Calculated properties

tetragonal La2Be2SiO7 [P-421m, No. 113] | r²SCAN shifted to the HSE06 gap | ordinary refractive index at 589 nm: 1.86 | refractive index along the c axis at 589 nm: 1.83
KLi2Au2As2 [R-3m] | r2SCAN | absorptive part of the interband relative permittivity at 0.5 eV: 2.4 | absorptive part of the interband relative permittivity at 0.75 eV: 0.58 | absorptive part of the interband relative permittivity at 1 eV: 6.2 | absorptive part of the interband relative permittivity at 1.25 eV: 15 | absorptive part of the interband relative permittivity at 1.5 eV: 12 | absorptive part of the interband relative permittivity at 2 eV: 7.7
hexagonal Zr6CoSb2 [P-62m, No. 189] | r2SCAN | V/N: 21.2 Å3/atom
triclinic MnFe3V2(PO4)6 [P1, No. 1] | r²SCAN+U | single-crystal elastic constant C45: -1.4 GPa | single-crystal elastic constant C46: 6.4 GPa | single-crystal elastic constant C56: 15.6 GPa
Rb2SnI2Br4 [I4/mmm] | r²SCAN+rVV10 | density of states effective mass for electrons: 0.30 mₑ | CB effective density of states at room temperature: 4.1e+18 cm⁻³ | energy offset of the second conduction band from the first: 3.77 eV | hole effective mass: 1.2 mₑ | density of states effective mass of holes: 3.1 mₑ | 300 K effective density of valence-band states NV: 1.4e+20 cm⁻³
Tl2LaPuSe4 [P2/m] | HSE06 | calculated E_gap: 2.02 eV
trigonal Bi4SnS7 [P-3m1, No. 164] | r²SCAN+rVV10 | bulk modulus K: 38 GPa
tetragonal RbAuTe2 [P4/mbm, No. 127] | r²SCAN+rVV10 | effective hole mass parallel to the ab plane: 1.0 mₑ | hole mass parallel to the c-axis: 28 mₑ
tetragonal Pd7Ge2Te [I4/mmm, No. 139] | r2SCAN | optical dielectric constant (real part, 633 nm): -3.5 | imaginary part of the dielectric constant at a wavelength of 633 nm: 19
Ge4TeSe3 [R3m] | r²SCAN+rVV10 shifted to the HSE06 gap | calculated energy difference ΔE (absorption onset minus band gap): 0.12 eV | direct optical absorption onset E_onset at 10 μm⁻¹: 1.10 eV | direct optical absorption coefficient α at λ = 589 nm: 71 per μm | ideal solar cell efficiency for a 0.5 μm thick absorber with direct absorption only: 7.5 %
tetragonal VPt6Zn [P4/mmm, No. 123] | r2SCAN | avg. Bader vol. (V): 8.9 Å3 | avg. Bader vol. (Pt): 16.5 Å3 | avg. Bader vol. (Zn): 10.0 Å3
MnSb2O4 [P42/mbc] | r²SCAN+U | magnitude of the Mn spin magnetic moment with spin-orbit coupling: 4.21 Bohr magnetons
KLiPbCl4 [P21/m] | r²SCAN+rVV10 | heat of formation: -1.86 eV atom⁻¹
monoclinic CaNiGe [P21/c, No. 14] | r2SCAN | optical dielectric constant (real part, 633 nm): -2.5 | imaginary part of the dielectric constant at a wavelength of 633 nm: 17
monoclinic LaSb3S6 [P21/m, No. 11] | HSE06 | calculated E_gap: 1.56 eV
Mg4Al3 [P63/m] | r2SCAN | absorptive part of the interband relative permittivity at 0.5 eV: 213 | absorptive part of the interband relative permittivity at 0.75 eV: 114 | absorptive part of the interband relative permittivity at 1 eV: 61 | absorptive part of the interband relative permittivity at 1.25 eV: 46 | absorptive part of the interband relative permittivity at 1.5 eV: 31 | absorptive part of the interband relative permittivity at 2 eV: 15
tetragonal Y3VPd12 [P4/mmm, No. 123] | r2SCAN | density of states at the Fermi energy: 0.38 per eV per atom
triclinic Ag5Au3S4 [P1, No. 1] | r2SCAN | bulk modulus K: 30 GPa
monoclinic Cs6HBr2Cl3 [C2/m, No. 12] | r²SCAN+rVV10 | conduction-band effective mass along b: 0.56 mₑ | effective electron mass at 16° to the a direction: 0.94 mₑ | electron effective mass along a direction 16° from the reciprocal axis c*: 1.2 mₑ
monoclinic Y2NiF8 [C2/m, No. 12] | r²SCAN+U | electric field gradient Vzz at Y: 7.84 ×10²¹ V/m² | asymmetry parameter of the electric field gradient at Y: 0.72 | electric field gradient Vzz at Ni: -5.78 ×10²¹ V/m² | asymmetry parameter of the electric field gradient at Ni: 0.07 | size of the Ni NMR quadrupolar coupling CQ: 22.6 MHz | frequency of the uppermost Ni NQR line: 11.3 MHz
hexagonal LaIr4Ga [P6/mmm, No. 191] | r2SCAN | ratio of absorption cross-section to particle volume for a small sphere suspended in water at wavelengths of 400 to 700 nm: 12 μm²/μm³ | ratio of absorption cross-section to particle volume for a small sphere suspended in water at wavelengths of 700 to 1350 nm: 4.2 μm²/μm³
rhombohedral Y3MgCu8 [R3m, No. 160] | r2SCAN | unscreened Drude plasma energy: 3.75 eV | smallest principal value of unscreened ħω_p: 3.38 eV | lowest plasmon frequency: 12.43 eV | −Re(ε)/Im(ε) at a wavelength of 633 nm: 0.52 | opaque-surface solar absorptance α_sol: 35 % | luminous transmittance of a 10 nm thick film: 33 %
trigonal PbCrSbO6 [P-31c, No. 163] | r²SCAN+U | mean net atomic charge of Pb from Bader analysis: 2.22 e | mean net atomic charge of Cr from Bader analysis: 1.91 e | mean net atomic charge of Sb from Bader analysis: 3.07 e | mean net atomic charge of O from Bader analysis: -1.20 e
orthorhombic La2Zn3 [Cmcm, No. 63] | r2SCAN | calculated E_gap: 0.00 eV
Zr2Zn16Al [R3m] | r2SCAN | density of states at the Fermi energy: 0.22 per eV per atom
tetragonal MnFeAs | r2SCAN | Fe atomic magnetic moment μ(Fe): 2.78 Bohr magnetons; vs measured: ordered moment = 0.2 μB (Cu2Sb type, for Fe, M(I) site, mainly Fe)
tetragonal FeAu2 [I4/mmm, No. 139] | r2SCAN | λ at the reflectance dip: 540 nm | dip reflectivity R_dip: 60 %
tetragonal La2CuTi3O10 [I-4m2, No. 119] | r2SCAN | V/N: 12.0 Å3/atom
PdPtCuGe [F-43m] | r2SCAN | absorptive part of the interband relative permittivity at 0.5 eV: 91 | absorptive part of the interband relative permittivity at 0.75 eV: 21 | absorptive part of the interband relative permittivity at 1 eV: 8.2 | absorptive part of the interband relative permittivity at 1.25 eV: 5.5 | absorptive part of the interband relative permittivity at 1.5 eV: 6.4 | absorptive part of the interband relative permittivity at 2 eV: 9.1
cubic double perovskite Sr2MnWO6 | r²SCAN+U | electron effective mass: 2.10 mₑ
trigonal KPbLaBr6 [P-31c, No. 163] | r²SCAN+rVV10 | electric field gradient Vzz at La: 1.64 ×10²¹ V/m² | asymmetry parameter of the electric field gradient at La: 0.00 | size of the La NMR quadrupolar coupling CQ: 8.15 MHz | frequency of the uppermost La NQR line: 1.75 MHz | electric field gradient Vzz at Br: -9.62 ×10²¹ V/m² | asymmetry parameter of the electric field gradient at Br: 0.80
orthorhombic Ba2SiP3 [Cmce, No. 64] | r²SCAN+rVV10 | density of states at the Fermi energy: 0.38 per eV per atom